Simulation summary

Calculations on a P_Sc^{0} center (15-fold site) in hexagonal Sc2Ni12P7 (P-6, No. 174) (supercell of 42 atoms) with r2SCAN+rVV10 yield a density of states within about 0.4 eV of the Fermi level of 0.489 states/eV per atom. With r2SCAN, we obtain for a Zn_Mg center in cubic MgCu5 (F-43m, No. 216) (1 out of 4) a density of states within about 0.4 eV of the Fermi level of 0.322 states/eV per atom. Calculations on Lu substituting for Ca (12-fold site) in Ca3Au2Zn2Sb4 (P-3m1) (1 in 9) with GAM yield a density of states within about 0.4 eV of the Fermi level of 0.280 states/eV per atom. With HSE06, we obtain for Zn substituting for Mg in Ba2MgPtO6 (Fm-3m) (1 in 4) (remark: doubtful: the cells may be in different spin or electronic states, so their differences needn't come from the stated change) a density of states within about 0.4 eV of the Fermi level of 0.504 states/eV per atom. Calculations on tetragonal Pd2CuIn (I4/mmm, No. 139) with r2SCAN yield a density of states within about 0.4 eV of the Fermi level of 0.267 states/eV per atom. With HSE06, we obtain for a N_i^{0} center in tetragonal La8RhGe5 (I-4, No. 82) (supercell of 28 atoms) a density of states within about 0.4 eV of the Fermi level of 0.287 states/eV per atom. Calculations on Nb6Zn7 (R-3m) with HSE03 yield a density of states within about 0.4 eV of the Fermi level of 0.506 states/eV per atom. With PBEsol, we obtain for a Si_Sb center (site 2 of 3) in rhombohedral Ga4PSb3 (R3m, No. 160) (1 out of 12) a density of states within about 0.4 eV of the Fermi level of 0.142 states/eV per atom. Calculations on a Ni_Co center in tetragonal CoPtPdCu (P4mm, No. 99) (1 out of 8) with SOGGA11 yield a density of states within about 0.4 eV of the Fermi level of 0.995 states/eV per atom, a spin polarisation near the Fermi level of -47.93 % and a largest spin moment on one atom of 1.972 μB. Calculations on a H_i^{0} center in delafossite YbAgO2 (supercell of 28 atoms) with rMS-RPBEl yield a density of states within about 0.4 eV of the Fermi level of 0.146 states/eV per atom. Calculations on a Li_Ir center in cubic IrPd7 (Fm-3m, No. 225) (1 out of 4) with r2SCAN yield a density of states within about 0.4 eV of the Fermi level of 1.569 states/eV per atom. With WC, we obtain for tetragonal RhPtAg (P4/nmm, No. 129) a density of states within about 0.4 eV of the Fermi level of 0.974 states/eV per atom. With optB88-vdW, we obtain for Ca2IrCuN (P4/mmm) a density of states within about 0.4 eV of the Fermi level of 0.363 states/eV per atom. With mBEEF, we obtain for Heusler ZrNi2In (Fm-3m, No. 225) a density of states within about 0.4 eV of the Fermi level of 0.703 states/eV per atom. With SOGGA, we obtain for orthorhombic AuAsTe (Pnma, No. 62) a density of states within about 0.4 eV of the Fermi level of 0.308 states/eV per atom. Calculations on tetragonal Co3Ni4 (I4/mmm, No. 139) with mBEEF yield a density of states within about 0.4 eV of the Fermi level of 0.896 states/eV per atom, a spin polarisation near the Fermi level of -70.19 % and a largest spin moment on one atom of 1.940 μB. Calculations on a Pt_Ni center in rhombohedral Ca2Rh3Ni (R-3m, No. 166) (1 out of 4) with PBEsol yield a density of states within about 0.4 eV of the Fermi level of 0.935 states/eV per atom. With PBEsol, we obtain for orthorhombic Ca2Co2SiN (Immm, No. 71) a density of states within about 0.4 eV of the Fermi level of 0.514 states/eV per atom. With MS0, we obtain for a S_Te center (next to 1 Ge and 2 Sb) in a sheet of GeSbTe3 (x_S = 8.33%) a density of states within about 0.4 eV of the Fermi level of 0.506 states/eV per atom. Calculations on an Ir_W^{0} center in cubic WIr7 (Fm-3m, No. 225) (supercell of 32 atoms) with LAK yield a density of states within about 0.4 eV of the Fermi level of 0.772 states/eV per atom. With PBEsol, we obtain for Hg substituting for Zn in PtCu6Zn (P4/mmm) (1 in 4) a density of states within about 0.4 eV of the Fermi level of 0.294 states/eV per atom. With LDA, we obtain for a Zr_V center in trigonal vanadium disilicide (VSi2) (P3_212, No. 153) (1 out of 9) a density of states within about 0.4 eV of the Fermi level of 0.431 states/eV per atom. Calculations on a V_Mo^{0} center in tetragonal NbW3Mo2 (P4/mmm, No. 123) (supercell of 24 atoms) with SCAN+rVV10 yield a density of states within about 0.4 eV of the Fermi level of 0.546 states/eV per atom. With HSE12, we obtain for La2Pd2Zn (C2/m) a density of states within about 0.4 eV of the Fermi level of 0.507 states/eV per atom. Calculations on Pb substituting for In (site 3 of 4) in AgIn4Bi (Pm) (6.25% Pb) with HSE06 yield a density of states within about 0.4 eV of the Fermi level of 0.363 states/eV per atom. Calculations on a H_i^{0} center in monoclinic YWO4 (C2/c, No. 15) (supercell of 24 atoms) with r2SCAN yield a density of states within about 0.4 eV of the Fermi level of 0.286 states/eV per atom. With HSE06, we obtain for a neutral C vacancy (next to 2 Ta and 4 Ti) in TaTi3C4 (Cmmm) (32-atom cell) a density of states within about 0.4 eV of the Fermi level of 0.172 states/eV per atom. With r2SCAN+SOC, we obtain for a P_S center in rhombohedral titanium(III) sulfide (Ti2S3) (R-3, No. 148) (1 out of 18) a density of states within about 0.4 eV of the Fermi level of 0.581 states/eV per atom. With HSEsol, we obtain for a neutral Pd vacancy (12-fold site) in La2Pd5Ge2 (P4/mmm) (36-atom cell) a density of states within about 0.4 eV of the Fermi level of 0.372 states/eV per atom. With r2SCAN, we obtain for Sc substituting for Ta (next to 3 S and 3 Se) in Hf2Ta2SSe7 (P3m1) (1 in 6) a density of states within about 0.4 eV of the Fermi level of 0.316 states/eV per atom. Calculations on hexagonal SrZn3Ga2 (P6/mmm, No. 191) with HSE06 yield a density of states within about 0.4 eV of the Fermi level of 0.276 states/eV per atom. Calculations on an Y_Bi^{0} center in tetragonal Y2Ge2Bi (P4/mbm, No. 127) (supercell of 30 atoms) with r2SCAN yield a density of states within about 0.4 eV of the Fermi level of 0.479 states/eV per atom.